Simulation summary

At the r2SCAN+rVV10 with HSE06 band edges + a polaron self-interaction correction level, Gd incorporated on the Ge sublattice in cristobalite-like germanium(IV) selenide (I-42d) (remark: not converged with the cell's size; a charge may not be stable; this method missed its lab check; 4f levels left out) shows a (+1/0) charge transition level above the VBM of 0.57 eV, a (+1/0) charge transition level below the CBM of 1.81 eV, a (0/−1) charge transition level above the VBM of 0.59 eV and a (0/−1) charge transition level below the CBM of 1.78 eV.
According to HSE06//r2SCAN+rVV10, the reaction H(g) → H(surface) on initially bare Si(111), with adatoms and rest atoms (2×2), after adsorbing 1.3 H per nm² (1.53 nm² cell) (remark: r2SCAN+rVV10 missed its lab check on metals) has a mean differential reaction energy over the range from zero to this coverage of -3.26 eV.
At the B2GP-PLYP-D3(BJ)//ωB97X-D3(BJ) level, ion-pair dissociation of gaseous Zn(SiH3) into Zn⁺ and SiH3⁻ by electron impact (remark: not checked against measurements) shows a thermochemical threshold at 0 K of 8.63 eV.
According to GGA-PBEsol, a single Ru adatom on Mn-substituted W(110) (Mn in 1/4 of the top layer) (remark: the added element's arrangement is assumed) has a nearest-neighbour distance to W at the saddle point for the most facile hop of 2.32 angstrom, a zTS − z_top(clean) for the lowest-barrier hop of 1.84 angstrom, a net Bader charge at the saddle point of the lowest-energy hopping path of -0.52 e and a magnitude of the Hirshfeld atomic spin population N↑ − N↓ of the adatom at the easiest hop's saddle point of 0.12 μB.
According to PBE0-D3(BJ)//ωB97X-D3(BJ), the gas-phase dissociative ionization e⁻ + HfCl4(NHMe2) → HfCl4 + HNMe2⁺ + 2 e⁻ (remark: not checked against measurements) has a thermochemical threshold at 0 K of 9.14 eV.
At the r2SCAN+rVV10//rev-vdW-DF2 level, atomic oxygen adsorbed as a layer on Cu(111) (in-plane cell area 0.9 nm²) (remark: the surface itself rearranges; at best metastable in rev-vdW-DF2; lies above a mixture of thinner and denser layers in rev-vdW-DF2; may be too high, as it was run without spin; may be far too high, as forms that rebuild the surface were set aside) shows an average formation energy per adsorbate at a coverage of 11.1 nm⁻², relative to gas-phase O2 of -1.29 eV.
At the r2SCAN+rVV10 level, beryllium- and germanium-codoped wurtzite AlN, with 12.5% and 12.5% of cation sites occupied, respectively (zero pressure, one Al36Be6Ge6N48 SQS) shows a c-axis longitudinal speed of sound under open-circuit conditions of 10.44 km s⁻¹.
According to r2SCAN+rVV10, the zinc-blende phase of Al0.75Sc0.25N in which calcium substitution for 12.5% of the cations is compensated by vacancies on 4.17% of the nitrogen sublattice (zero pressure, one Al30Sc12Ca6N46 SQS) (remark: not checked against measurements) has a ΔE relative to wurtzite of 124.4 meV per formula unit.